Computed values

According to r2SCAN, W_In-H complex near the a-Al2O3/a-In3GaZn2O8 interface (6.5 Å from interface 1 on the amorphous In3GaZn2O8 side) (remark: one site in one model; not checked against measurements) has a H binding energy relative to interstitial H 5.3 Å into a-In3GaZn2O8, positive if bound, EF at the VBM of a-In3GaZn2O8 of -1.27 eV, an energy to release H to an interstitial site 5.3 Å into amorphous In3GaZn2O8, Fermi level at mid-gap of amorphous In3GaZn2O8 of -1.27 eV and a H binding energy relative to interstitial H 5.3 Å into a-In3GaZn2O8, positive if bound, EF at the CBM of a-In3GaZn2O8 of -1.27 eV.
At the r2SCAN on HSE06 geometries level, the complex formed by a zinc vacancy defect and a nitrogen dopant on an oxygen site (Vac_Zn–N_O) in monoclinic InGaZnO4 (IGZO) (No. 10) (Ga and Zn ordered in rows, charge -2, spin 1/2, on the O site with 2 Ga and 2 Zn at a mean 2.03 Å, about Cs symmetry, nucleus: N with 2 Ga at 1.90 Å and 1 Zn at 1.95 Å, part of the defect and with the most spin) shows a quadrupolar coupling constant CQ for nitrogen-14 of 4.04 MHz and a Voronoi spin population of the atom of 0.895 electrons.
At the r2SCAN level, an In atom (bonded to 6 O; 3.02 Å from the defect) at interstitial H (charge -1; as H on metal; nearest metals Ga at 1.6 Å, Zn at 1.7 Å, Ga at 2.5 Å, Ga at 3.0 Å and In at 3.0 Å) in amorphous In-Ga-Zn-O (In:Ga:Zn = 2:3:1) (remark: such values missed their lab check, which had only other elements; a learned potential made the glass; usually not the lowest form at this charge; includes a lasting rearrangement of the glass) shows a ¹¹⁵In quadrupolar coupling constant C_Q of -153 MHz and an electric field gradient asymmetry parameter of 0.32.
At the LAK on r2SCAN geometries level, an O atom (bonded to 3 In and 1 Ga; 3.94 Å from the defect) at an O vacancy holding one H (charge +1; as H on metal; the missing O was bonded to 3 In and 1 Ga; nearest metals Ga at 2.1 Å, In at 2.2 Å, In at 2.3 Å, In at 2.6 Å and Zn at 3.6 Å) in amorphous In-Ga-Zn-O (In:Ga:Zn = 3:2:1) (remark: such values missed their lab check; a learned potential made the glass) shows a C_Q(¹⁷O) of 2.09 MHz.